{"formula": "Ge6SiC", "sg": "P3m1, trigonal", "case": "(0001) plane strained biaxially by +1.5%", "xc": "HISS", "computed band gap [eV]": 0.00}